monoclinic HfO2 [P21/c], W on Hf's site, charge -1, spin 3/2, about C1 symmetry, nucleus: O with 2 Hf at 2.03 to 2.11 Å and 1 W at 2.11 Å, 2.11 Å from the atom with the most spin by hybrid DFT (HSE06) → p contribution to the site's PAW-sphere spin magnetisation 0.012 electrons
wurtzite gallium(III) nitride, interstitial Co atom, charge +1, spin 1, about C3v symmetry, nucleus: N with 4 Ga at 1.94 to 2.06 Å and 1 Co at 2.13 Å, 2.13 Å from the atom with the most spin, mean of 3 alike by hybrid DFT (HSE06) → p contribution to the site's PAW-sphere spin magnetisation 0.005 electrons